HISS run on H_i defect near the interface of nitrided SiO2 on the (11-20) face of 4H-SiC, 0.2 Å into the 4H-SiC from interface 1, bonded to 1 N at charge +1, bonded to 1 Si at charge -1 (remark: one site in one model; a metastable level in HSE06; the same calculation in HSE06 missed its lab check) finished: defect level (0/-1) above EV of 4H-SiC = 1.55 eV
HISS run on missing Si atom near the Al2O3/4H-SiC(0001) interface, 4.0 Å deep in 4H-SiC from interface 2, Al2O3 on the (000-1) C face, 4-fold C-coordinated site (remark: one site in one model; the defect moves or rebonds away from this site; includes a wider rearrangement of the stack; involves a charge that breaks a bond of the interface's own; not converged with the cell's size; the same calculation in HSE06 missed its lab check) finished: defect level (+2/-2) above EV of 4H-SiC = 1.46 eV, defect level (-2/-3) above EV of 4H-SiC = 2.64 eV